First-principles data

When Sr<sub>3</sub>V<sub>2</sub>O<sub>8</sub> (strontium vanadium oxide) (R-3m) is calculated with r2SCAN meta-GGA, the m<sub>n</sub>* parallel to the (001) plane is 2.7 m₀ and the electron m* (∥ c) is 2.5 m₀. We ran HSE06 hybrid DFT on TlCrP2O7 (P21/c) and found that its calculated VBM–CBM gap is 4.86 eV. When Fe<sub>6</sub>O<sub>7</sub>F<sub>5</sub> (C2) is calculated with r²SCAN+U, the shear modulus of elasticity is 63.5 GPa, the elastic modulus is 164 GPa, the Poisson ratio is 0.29, the density is 4.58 g/cc, the inverse volume compressibility is 116 GPa and the universal anisotropy factor A<sub>U</sub> is 1.9. When BiSb<sub>3</sub>Se<sub>6</sub> (P2<sub>1</sub>/m) is calculated with r²SCAN + spin-orbit coupling, the valence-band spin splitting is 0.00 meV, the spin-splitting coefficient α<sub>VB</sub> is 0.00 eV Å, the conduction-band spin splitting Δ<sub>c</sub> is 0.00 meV and the CB spin-splitting coefficient α is 0.00 eV Å.